DFT results

r²SCAN+rVV10//rev-vdW-DF2 predicts that the reaction Ni(NO)* → Ni* + NO* on Al/Ni-terminated NiAl(110) (remark: the same calculation in rev-vdW-DF2 missed its lab check; an earlier saddle may be higher) has a forward barrier E<sub>a</sub>,fwd, referenced to the adsorbed reactant of 0.73 eV. r²SCAN+rVV10//rev-vdW-DF2 gives the decomposition of chemisorbed or physisorbed HCHO to surface-bound CH<sub>2</sub> and O on Al/Sc-terminated Al<sub>3</sub>Sc(111) (remark: the same calculation in rev-vdW-DF2 missed its lab check) a forward barrier E<sub>a</sub>,fwd, referenced to the adsorbed reactant of 0.75 eV and an apparent activation barrier, referenced to the gas-phase reactant of -1.66 eV. r²SCAN+rVV10//rev-vdW-DF2 gives the bond scission of adsorbed Al(CH<sub>3</sub>)<sub>3</sub>Cl that gives Al(CH<sub>3</sub>)<sub>3</sub>* and Cl* on ruthenium (0001) (remark: the same calculation in rev-vdW-DF2 missed its lab check; a bond is so stretched that an adsorbate may be little more than its pieces; the barrier may be far too high, as the path may not begin at the reactant's lowest pose; further bonds break past the saddle) a forward barrier E<sub>a</sub>,fwd, referenced to the adsorbed reactant of 1.74 eV. RPBE//rev-vdW-DF2 predicts that the bond scission of adsorbed CCH<sub>2</sub>CH<sub>2</sub>CCCH<sub>2</sub>CHC that gives CCH<sub>2</sub>CH<sub>2</sub>CCCHCHC* and H* on iridium (111) has a forward barrier E<sub>a</sub>,fwd, referenced to the adsorbed reactant of 1.12 eV. optB88-vdW//rev-vdW-DF2 gives the reaction CHCC* → CCC* + H* on Si-terminated NbSi2(10-12) (remark: the same calculation in rev-vdW-DF2 missed its lab check; the surface itself rearranges) a forward barrier E<sub>a</sub>,fwd, referenced to the adsorbed reactant of 1.18 eV. optB88-vdW//rev-vdW-DF2 gives CHNH* → CH* + NH* on Rh(111) (remark: the same calculation in rev-vdW-DF2 missed its lab check) a forward barrier E<sub>a</sub>,fwd, referenced to the adsorbed reactant of 1.08 eV. RPBE//rev-vdW-DF2 gives the reaction Ru(CH3NC(CH3)NCH2)* → Ru* + CH3NC(CH3)NCH2* on Ru/Si-terminated CsCl-type RuSi(110) (remark: the saddle is mainly another motion than the bond's breaking) a forward barrier E<sub>a</sub>,fwd, referenced to the adsorbed reactant of 1.32 eV. rev-vdW-DF2 predicts that Br atom transfer from adsorbed AlH<sub>2</sub>Br to the Al-terminated Al<sub>3</sub>Ta(110) surface, leaving AlH<sub>2</sub>* (remark: this method missed its lab check) has a forward barrier E<sub>a</sub>,fwd, referenced to the adsorbed reactant of 0.58 eV and an apparent activation barrier, referenced to the gas-phase reactant of -1.60 eV. optB88-vdW//rev-vdW-DF2 gives the bond scission of adsorbed CCHCHCHCO that gives CCHCHCHC* and O* on nickel (111) (remark: the same calculation in rev-vdW-DF2 missed its lab check) a forward barrier E<sub>a</sub>,fwd, referenced to the adsorbed reactant of 0.76 eV. optB88-vdW//rev-vdW-DF2 predicts that the reaction Ti(N(CH3)2)(NH3)* → Ti(N(CH3)2)* + NH3* on N/Ti-terminated TiN(100) (remark: the same calculation in rev-vdW-DF2 missed its lab check) has a forward barrier E<sub>a</sub>,fwd, referenced to the adsorbed reactant of 0.93 eV. rev-vdW-DF2 gives the reaction cyclo[CH(SiCl3)CHCHCHCH]* → (Cp)* + SiCl3* on Si-terminated Mo3Si(110) (remark: this method missed its lab check) a forward barrier E<sub>a</sub>,fwd, referenced to the adsorbed reactant of 0.46 eV and an apparent activation barrier, referenced to the gas-phase reactant of -0.37 eV. optB88-vdW//rev-vdW-DF2 predicts that C<sub>2</sub>H<sub>6</sub>(ads) → 2 CH<sub>3</sub>(ads) on IrSi(011) (Si termination, cell axes b < a < c) (remark: the same calculation in rev-vdW-DF2 missed its lab check) has a forward barrier E<sub>a</sub>,fwd, referenced to the adsorbed reactant of 2.19 eV and an apparent activation barrier, referenced to the gas-phase reactant of 1.88 eV. RPBE//rev-vdW-DF2 predicts that the surface reaction Al(CH<sub>3</sub>CH(CH<sub>2</sub>)CH<sub>3</sub>)3Cl(ads) → Al(CH<sub>3</sub>CH(CH<sub>2</sub>)CH<sub>3</sub>)2Cl(ads) + CH<sub>3</sub>CH(CH<sub>2</sub>)CH<sub>3</sub>(ads) on CoAl(110) with mixed Al/Co termination (remark: an earlier saddle may be higher) has a forward barrier E<sub>a</sub>,fwd, referenced to the adsorbed reactant of 0.16 eV. RPBE//rev-vdW-DF2 predicts that the reaction WCl4* → WCl3* + Cl* on W(110) (remark: further bonds break past the saddle) has a forward barrier E<sub>a</sub>,fwd, referenced to the adsorbed reactant of 0.07 eV. r²SCAN+rVV10//rev-vdW-DF2 predicts that the reaction CH<sub>3</sub>CH(C)CH<sub>3</sub>(a) → CH<sub>3</sub>C(C)CH<sub>3</sub>(a) + H(a) on Al-terminated γ-TiAl(110) (remark: the same calculation in rev-vdW-DF2 missed its lab check; the slab's lower magnetic state isn't used) has a forward barrier E<sub>a</sub>,fwd, referenced to the adsorbed reactant of 0.95 eV. optB88-vdW//rev-vdW-DF2 gives the reaction SiClCH2CHCH2* → SiCH2CHCH2* + Cl* on Co/Si-terminated CoSi(100) (remark: the same calculation in rev-vdW-DF2 missed its lab check; close to its periodic image, so may depend on the cell's size) a forward barrier E<sub>a</sub>,fwd, referenced to the adsorbed reactant of 0.37 eV. RPBE//rev-vdW-DF2 gives the bond scission of adsorbed CHNH<sub>2</sub> that gives CHNH* and H* on molybdenum (111) a forward barrier E<sub>a</sub>,fwd, referenced to the adsorbed reactant of 0.84 eV. RPBE//rev-vdW-DF2 predicts that splitting of chemisorbed or physisorbed CH<sub>3</sub>NH into CH<sub>3</sub>* + NH* on aluminum-terminated θ-CuAl<sub>2</sub>(001) has a forward barrier E<sub>a</sub>,fwd, referenced to the adsorbed reactant of 1.82 eV. RPBE//rev-vdW-DF2 predicts that the reaction SiCl4* → SiCl3* + Cl* on Si-terminated C54-TiSi2(111) precovered with 8.8 Si per nm² (1.36 nm² cell) (remark: DFT didn't follow the whole path; the reactant is unbound in this method, so this means little) has a forward barrier E<sub>a</sub>,fwd, referenced to the adsorbed reactant of 1.01 eV. rev-vdW-DF2 gives I loss from SiHI<sub>3</sub>* to give SiHI<sub>2</sub>* and I* on the Si-terminated (10-11) facet of hexagonal-phase MoSi<sub>2</sub> (remark: this method missed its lab check; the saddle is mainly another motion than the bond's breaking; further bonds break past the saddle) a forward barrier E<sub>a</sub>,fwd, referenced to the adsorbed reactant of 0.12 eV and an apparent activation barrier, referenced to the gas-phase reactant of -0.58 eV. optB88-vdW//rev-vdW-DF2 predicts that the bond scission of adsorbed CH<sub>3</sub>NH that gives CH<sub>3</sub>N* and H* on cobalt (0001) (remark: the same calculation in rev-vdW-DF2 missed its lab check) has a forward barrier E<sub>a</sub>,fwd, referenced to the adsorbed reactant of 0.62 eV. RPBE//rev-vdW-DF2 predicts that Cl atom transfer from adsorbed AlH(CH<sub>3</sub>)<sub>2</sub>Cl to the Al-terminated Al<sub>3</sub>Ti(110) surface, leaving AlH(CH<sub>3</sub>)<sub>2</sub>* has a forward barrier E<sub>a</sub>,fwd, referenced to the adsorbed reactant of 0.18 eV. RPBE//rev-vdW-DF2 predicts that the reaction H2* → 2 H* on Si-terminated ZrSi2(021) (axes c < a < b) has a forward barrier E<sub>a</sub>,fwd, referenced to the adsorbed reactant of 0.36 eV and an apparent activation barrier, referenced to the gas-phase reactant of 0.43 eV. RPBE//rev-vdW-DF2 predicts that F atom transfer from adsorbed SiCl<sub>3</sub>F to the Si-terminated Mo<sub>5</sub>Si<sub>3</sub>(110) surface, leaving SiCl<sub>3</sub>* (remark: the reactant is unbound in this method, so this means little) has a forward barrier E<sub>a</sub>,fwd, referenced to the adsorbed reactant of 1.09 eV.